Computed values

ScRhNiCd [F-43m] was studied in PET-OMat-S (machine-learned potential) (remark: without LO-TO splitting), where its maximum zone-center phonon frequency (no LO-TO splitting) equals 214 cm^-1.